- HZO (Pc), substitutional gallium on the hafnium site neighboring substitutional lanthanum on the hafnium site, polar orthorhombic phase, alternating Hf/Zr (001) layers, charge state -1, S = 1/2, approximately C1 symmetry: DFT-HSE06 (remark: this charge is never the stable one) summed spin population Σρ(Ga) -0.01 electrons, summed spin population Σρ(Hf) -0.01 electrons, summed spin population Σρ(La) 0.02 electrons, summed spin population Σρ(O) 1.01 electrons, summed spin population Σρ(Zr) -0.01 electrons
- IGZO (P2/m), oxygen vacancy, Ga/Zn row ordering, q = +1, S = 1/2, O site with 3 In + 1 Zn neighbors (mean distance 2.12 Å), near-Cs symmetry: DFT-HSE06 (remark: this charge is never the stable one) summed spin population Σρ(Ga) 0.02 electrons, summed spin population Σρ(In) 0.42 electrons, summed spin population Σρ(O) 0.45 electrons, summed spin population Σρ(Zn) 0.11 electrons
- gallium phosphide, substitutional osmium on the gallium site, charge state 0, total spin 1/2, approximate point group C3v: PBEsol on HSE06 geometries summed spin population Σρ(Ga) 0.23 electrons, summed spin population Σρ(Os) 0.38 electrons, summed spin population Σρ(P) 0.39 electrons
- wurtzite GaN (P63mc), S on N's site next to a vacancy of Ga, charge +1, spin 3/2, about C3v symmetry: DFT-HSE06 (remark: the ground state is unsure) summed spin population Σρ(Ga) -0.01 electrons, summed spin population Σρ(N) 2.91 electrons, summed spin population Σρ(S) 0.10 electrons